First-principles data

* Ca3AlN3 (#63): r2SCAN a-axis electron effective mass 0.23 mₑ, b-axis electron effective mass 0.28 mₑ, conduction-band effective mass along c 0.33 mₑ